Computed values

a-InGaZnO₄ model prepared by cooling at 270 K/ps, Zn atom (neighbours O at 1.86, 1.88 and 1.89 Å; nearest metal Zn at 3.09 Å; 2.22 Å from the defect) at an O vacancy (charge +2; the missing O was bonded to 1 Ga and 2 Zn; nearest metals Zn at 2.2 Å, Zn at 2.4 Å, Ga at 2.5 Å, Ga at 2.7 Å and Ga at 2.7 Å); r2SCAN ΔSCF (remark: not checked against measurements; a learned potential made the glass; includes a lasting rearrangement of the glass; without the cell's charged background, about 0.2 eV higher per unit of positive charge); core-level Zn 2p binding-energy shift (relative to its element's mean in the defect-free film) 0.31 eV